{"formula": "GaN", "case": "(Fe_Ga + P_N) complex, charge -1, spin 2, about Cs symmetry, nucleus: N with 4 Ga at 1.95 to 1.98 Å, 2.79 Å from the atom with the most spin", "xc": "DFT-HSE06", "principal ¹⁴N hyperfine value (smallest in size) [MHz]": 3.12, "principal ¹⁴N hyperfine value (middle in size) [MHz]": 3.17, "principal ¹⁴N hyperfine value (largest in size) [MHz]": 4.38, "core-polarization part of the isotropic ¹⁴N hyperfine coupling [MHz]": -0.20}
{"formula": "AlN", "case": "(Ge_Al + Hf_Al) complex, charge -1, spin 1/2, about Cs symmetry, nucleus: N with 3 Al at 1.86 to 1.89 Å and 1 Hf at 2.11 Å, 2.11 Å from the atom with the most spin, mean of 2 alike", "xc": "DFT-HSE06", "principal ¹⁴N hyperfine value (smallest in size) [MHz]": 0.03, "principal ¹⁴N hyperfine value (middle in size) [MHz]": 0.32, "principal ¹⁴N hyperfine value (largest in size) [MHz]": 4.56, "core-polarization part of the isotropic ¹⁴N hyperfine coupling [MHz]": -0.91}